First-principles data

With HSE06 on r²SCAN geometries, we obtain for an O atom (bonded to 2 In and 2 Zn; 3.53 Å from the defect) at an O vacancy holding two H (charge +2; as one H on metal and a hydroxyl; the missing O was bonded to 4 Zn; nearest metals Zn at 1.9 Å, Zn at 1.9 Å, Zn at 2.0 Å, Zn at 2.0 Å and Ga at 3.6 Å) in non-crystalline In–Ga–Zn oxide with [In]:[Ga]:[Zn] = 5:1:6 (remark: such values missed their lab check; a learned potential made the glass) a ¹⁷O quadrupole coupling C_Q (eQV_zz/h) of -2.08 MHz.

With LAK on r²SCAN geometries, we obtain for an O atom (bonded to 3 In and 1 Ga; 3.44 Å from the defect) at an O vacancy (charge 0; the missing O was bonded to 1 In and 2 Zn; nearest metals Zn at 1.6 Å, In at 1.6 Å, Zn at 1.9 Å, Ga at 3.4 Å and Ga at 3.6 Å) in non-crystalline In–Ga–Zn oxide with [In]:[Ga]:[Zn] = 1:2:1 (remark: such values missed their lab check; a learned potential made the glass) a ¹⁷O quadrupole coupling C_Q (eQV_zz/h) of 1.99 MHz.

With HSE06 on r²SCAN geometries, we obtain for an O atom (bonded to 3 Ga; 3.08 Å from the defect) at an O vacancy with two H 4.2 and 7.2 Å away (charge +2; as one H on metal and a hydroxyl; the missing O was bonded to 3 Ga; the metals nearest to the vacant site are Ga at 1.9 Å, Ga at 2.2 Å, Ga at 2.3 Å, Ga at 3.0 Å and Ga at 3.0 Å) in amorphous indium-gallium oxide (1:5 In:Ga) (remark: such values missed their lab check; a learned potential made the glass) a ¹⁷O quadrupole coupling C_Q (eQV_zz/h) of 6.52 MHz.

With LAK on r²SCAN geometries, we obtain for an O atom (bonded to 2 Ga and 1 Zn at 1.82 to 1.94 Å) in non-crystalline In–Ga–Zn oxide with [In]:[Ga]:[Zn] = 1:4:1 (pristine, quenched model 7) (remark: such values missed their lab check; a learned potential made the glass) a ¹⁷O quadrupole coupling C_Q (eQV_zz/h) of 5.20 MHz.

With LAK on r²SCAN geometries, we obtain for an O atom (of a hydroxyl; neighbours Zn at 1.96 Å (which has 4 O), In at 2.30 Å (6 O), In at 2.30 Å (5 O); H at 0.975 Å; 0.98 Å from the defect) at interstitial H (charge +1; as a hydroxyl; nearest metals In at 2.6 Å, Zn at 2.6 Å, In at 2.7 Å, In at 2.7 Å and In at 3.0 Å) in amorphous indium-zinc oxide (2:1 In:Zn) (remark: such values missed their lab check; a learned potential made the glass; includes a lasting rearrangement of the glass) a ¹⁷O quadrupole coupling C_Q (eQV_zz/h) of -5.99 MHz and an EFG asymmetry parameter η of 0.20.

With r²SCAN with semicore states, we obtain for an O atom (bonded to 1 In and 2 Ga at 1.86 to 2.26 Å) in amorphous In-Ga oxide (In:Ga = 1:2) (defect-free, quenched sample 3) (remark: such values missed their lab check; a learned potential made the glass) a ¹⁷O quadrupole coupling C_Q (eQV_zz/h) of 5.47 MHz.

With HSE06 on r²SCAN geometries, we obtain for an O atom (neighbours Ga at 1.95 Å (which has 5 O), In at 2.11 Å (6 O), In at 2.22 Å (6 O), In at 2.26 Å (6 O); 2.74 Å from the defect) at interstitial H (charge -1; as H on metal; nearest metals In at 1.9 Å, In at 1.9 Å, Ga at 2.6 Å, In at 3.2 Å and Ga at 3.3 Å) in amorphous In-Ga oxide (In:Ga = 2:1) (remark: such values missed their lab check; a learned potential made the glass; usually not the lowest form at this charge; includes a lasting rearrangement of the glass; the sign means little, as η is near 1) a ¹⁷O quadrupole coupling C_Q (eQV_zz/h) of 1.91 MHz and an EFG asymmetry parameter η of 0.97.

Calculations on an O atom (bonded to 2 Ga and 1 Zn; 2.20 Å from the defect) at interstitial H (charge -1; as a hydroxyl; nearest metals Ga at 2.4 Å, Zn at 2.7 Å, Ga at 2.7 Å, Ga at 3.0 Å and Zn at 3.1 Å) in amorphous gallium-zinc oxide (2:1 Ga:Zn) with LAK on r²SCAN geometries (remark: such values missed their lab check; a learned potential made the glass; metals trap two of the electrons) yield a ¹⁷O quadrupole coupling C_Q (eQV_zz/h) of 4.70 MHz.

With r2SCAN meta-GGA, we obtain for an O atom (bonded to 1 In, 1 Ga and 2 Zn; 3.12 Å from the defect) at interstitial H (charge -1; as H on metal; nearest metals In at 2.0 Å, In at 2.0 Å, Zn at 2.6 Å, Zn at 3.0 Å and Ga at 3.2 Å) in non-crystalline In–Ga–Zn oxide with [In]:[Ga]:[Zn] = 5:1:3 (remark: such values missed their lab check; a learned potential made the glass; usually not the lowest form at this charge) a ¹⁷O quadrupole coupling C_Q (eQV_zz/h) of -2.50 MHz and an EFG asymmetry parameter η of 0.66.

With r2SCAN meta-GGA, we obtain for an O atom (neighbours Ga at 1.85 Å (which has 4 O), Zn at 1.86 Å (3 O), Zn at 1.92 Å (4 O); 3.38 Å from the defect) at an O vacancy holding one H (charge +1; as H on metal; the missing O was bonded to 2 In and 1 Zn; nearest metals In at 2.1 Å, Zn at 2.5 Å, Zn at 2.6 Å, In at 2.7 Å and Zn at 3.2 Å) in non-crystalline In–Ga–Zn oxide with [In]:[Ga]:[Zn] = 2:1:2 (remark: such values missed their lab check; a learned potential made the glass) a ¹⁷O quadrupole coupling C_Q (eQV_zz/h) of 4.46 MHz and an EFG asymmetry parameter η of 0.34.

Calculations on an O atom (bonded to 1 In, 1 Ga and 1 Zn at 1.83 to 2.15 Å) (the higher in coupling of 2 such) in amorphous InGaZnO₄ quenched at 3 K/ps (pristine, quenched model 6) with LAK on r²SCAN geometries (remark: such values missed their lab check; a learned potential made the glass) yield a ¹⁷O quadrupole coupling C_Q (eQV_zz/h) of 5.01 MHz.

With LAK on r²SCAN geometries, we obtain for an O atom (bonded to 3 In and 1 Zn; 3.98 Å from the defect) at interstitial H (charge +1; as a hydroxyl; nearest metals Zn at 2.4 Å, In at 2.6 Å, In at 2.7 Å, In at 2.8 Å and In at 3.4 Å) in non-crystalline In–Ga–Zn oxide with [In]:[Ga]:[Zn] = 3:1:1 (remark: such values missed their lab check; a learned potential made the glass) a ¹⁷O quadrupole coupling C_Q (eQV_zz/h) of -1.89 MHz.

With LAK on r²SCAN geometries, we obtain for an O atom (bonded to 4 Zn; 3.39 Å from the defect) at an O vacancy (charge 0; the missing O was bonded to 1 Ga and 2 Zn; nearest metals Zn at 1.6 Å, Zn at 1.6 Å, Ga at 1.6 Å, Zn at 3.3 Å and Zn at 3.4 Å) in amorphous gallium-zinc oxide (1:2 Ga:Zn) (remark: such values missed their lab check; a learned potential made the glass) a ¹⁷O quadrupole coupling C_Q (eQV_zz/h) of 1.53 MHz.

With HSE06 on r²SCAN geometries, we obtain for an O atom (bonded to 3 Ga; 2.91 Å from the defect) at interstitial H (charge -1; as H on metal; nearest metals Ga at 1.5 Å, Ga at 2.2 Å, Ga at 2.7 Å, Ga at 2.8 Å and Ga at 2.9 Å) in Ga₂O₃ with an amorphous structure (remark: such values missed their lab check; a learned potential made the glass; usually not the lowest form at this charge) a ¹⁷O quadrupole coupling C_Q (eQV_zz/h) of 6.34 MHz.

With LAK on r²SCAN geometries, we obtain for an O atom (bonded to 3 In and 1 Ga; to 2 In and 1 Ga without the defect; 2.60 Å from the defect) at an O vacancy holding one H (charge -1; as H on metal; the missing O was bonded to 2 In and 1 Ga; nearest metals Ga at 1.7 Å, In at 1.8 Å, In at 2.2 Å, Ga at 3.1 Å and Ga at 3.4 Å) in non-crystalline In–Ga–Zn oxide with [In]:[Ga]:[Zn] = 3:2:1 (remark: such values missed their lab check; a learned potential made the glass; it may ionize in a larger cell; metals trap two of the electrons, and in HSE06 such forms are almost never as stable as charge +1) a ¹⁷O quadrupole coupling C_Q (eQV_zz/h) of 3.28 MHz.

Calculations on an O atom (bonded to 2 In and 1 Ga; 2.62 Å from the defect) at interstitial H (charge -1; as H on metal; nearest metals Ga at 1.7 Å, In at 1.9 Å, Ga at 2.8 Å, Ga at 3.0 Å and Ga at 3.0 Å) in non-crystalline In–Ga–Zn oxide with [In]:[Ga]:[Zn] = 2:3:1 with r2SCAN meta-GGA (remark: such values missed their lab check; a learned potential made the glass; usually not the lowest form at this charge) yield a ¹⁷O quadrupole coupling C_Q (eQV_zz/h) of 3.30 MHz and an EFG asymmetry parameter η of 0.37.

With LAK on r²SCAN geometries, we obtain for an O atom (bonded to 1 In, 1 Ga and 1 Zn; to 2 In, 1 Ga and 1 Zn without the defect; 3.11 Å from the defect) at an O vacancy holding one H (charge -1; as H on metal; the missing O was bonded to 2 In, 1 Ga and 1 Zn; nearest metals Zn at 2.0 Å, In at 2.2 Å, In at 2.3 Å, Ga at 2.5 Å and Ga at 3.3 Å) in non-crystalline In–Ga–Zn oxide with [In]:[Ga]:[Zn] = 4:1:1 (remark: such values missed their lab check; a learned potential made the glass; it may ionize in a larger cell; metals trap two of the electrons, and in HSE06 such forms are almost never as stable as charge +1) a ¹⁷O quadrupole coupling C_Q (eQV_zz/h) of 3.95 MHz.

With LAK on r²SCAN geometries, we obtain for an O atom (bonded to 2 In and 2 Zn at 2.01 to 2.11 Å) in amorphous indium-zinc oxide (5:1 In:Zn) (pristine, quenched model 6) (remark: such values missed their lab check; a learned potential made the glass) a ¹⁷O quadrupole coupling C_Q (eQV_zz/h) of -2.65 MHz.

With HSE06 on r²SCAN geometries, we obtain for an O atom (bonded to 1 Ga and 3 Zn; 3.52 Å from the defect) at an O vacancy holding two H (charge 0; as two H on metals; the missing O was bonded to 2 Ga and 1 Zn; nearest metals Ga at 1.7 Å, Ga at 2.9 Å, Ga at 3.1 Å, Zn at 3.6 Å and Ga at 3.7 Å) in amorphous gallium-zinc oxide (1:1 Ga:Zn) (remark: such values missed their lab check; a learned potential made the glass; includes a lasting rearrangement of the glass) a ¹⁷O quadrupole coupling C_Q (eQV_zz/h) of -3.65 MHz.

With HSE06 on r²SCAN geometries, we obtain for an O atom (bonded to 1 In and 2 Ga; 3.27 Å from the defect) at an O vacancy (charge +2; the missing O was bonded to 2 In and 1 Ga; nearest metals In at 2.1 Å, In at 2.7 Å, Ga at 3.0 Å, Ga at 3.0 Å and Ga at 3.2 Å) in amorphous In-Ga oxide (In:Ga = 1:1) (remark: such values missed their lab check; a learned potential made the glass; includes a lasting rearrangement of the glass) a ¹⁷O quadrupole coupling C_Q (eQV_zz/h) of 6.55 MHz.

Calculations on an O atom (bonded to 3 In and 1 Zn; 3.52 Å from the defect) at an O vacancy (charge +2; the missing O was bonded to 4 Zn; nearest metals Zn at 2.0 Å, Zn at 2.1 Å, Zn at 2.3 Å, Zn at 2.5 Å and Zn at 3.5 Å) in amorphous In-Zn oxide (In:Zn = 1:2) with r2SCAN meta-GGA (remark: such values missed their lab check; a learned potential made the glass; includes a lasting rearrangement of the glass) yield a ¹⁷O quadrupole coupling C_Q (eQV_zz/h) of -2.51 MHz and an EFG asymmetry parameter η of 0.64.

Calculations on an O atom (bonded to 4 In; 2.98 Å from the defect) at an O vacancy with one H 2.1 Å away (charge -1; as H on metal; the missing O was bonded to 3 In and 1 Zn; the metals nearest to the vacant site are In at 1.6 Å, In at 1.8 Å, Zn at 2.4 Å, In at 2.8 Å and In at 3.5 Å) in amorphous In-Ga-Zn oxide (In:Ga:Zn = 10:1:1) with HSE06 on r²SCAN geometries (remark: such values missed their lab check; a learned potential made the glass; it may ionize in a larger cell; metals trap two of the electrons, and in HSE06 such forms are almost never as stable as charge +1; the sign means little, as η is near 1) yield a ¹⁷O quadrupole coupling C_Q (eQV_zz/h) of -1.57 MHz.

With r2SCAN meta-GGA, we obtain for an O atom (bonded to 1 Ga and 2 Zn; 3.26 Å from the defect) at an O vacancy (charge +2; the missing O was bonded to 1 Ga and 3 Zn; nearest metals Ga at 2.0 Å, Zn at 2.1 Å, Zn at 2.6 Å, Zn at 2.7 Å and Ga at 3.2 Å) in amorphous Ga-Zn oxide (Ga:Zn = 1:5) (remark: such values missed their lab check; a learned potential made the glass) a ¹⁷O quadrupole coupling C_Q (eQV_zz/h) of 6.00 MHz and an EFG asymmetry parameter η of 0.09.

Calculations on an O atom (neighbours Zn at 1.92 Å (which has 4 O), Zn at 1.93 Å (4 O), Zn at 1.97 Å (4 O), Zn at 1.97 Å (3 O); 2.5 Å from the defect) at an O vacancy with one H 2.4 Å away (charge -1; as H on metal; the missing O was bonded to 1 In and 3 Zn; the metals nearest to the vacant site are In at 1.7 Å, Zn at 1.8 Å, Zn at 2.0 Å, Zn at 2.3 Å and In at 3.3 Å) in amorphous indium-zinc oxide (1:3 In:Zn) with HSE06 on r²SCAN geometries (remark: such values missed their lab check; a learned potential made the glass; it may ionize in a larger cell; metals trap two of the electrons, and in HSE06 such forms are almost never as stable as charge +1) yield a ¹⁷O quadrupole coupling C_Q (eQV_zz/h) of -1.11 MHz and an EFG asymmetry parameter η of 0.21.